Within r2SCAN+rVV10, glassy Bi0.46Al0.4Te0.14O1.57 (remark: a learned potential made the glass) is found to have an ε_∞ of 4.27 and an ε_s of 19.8.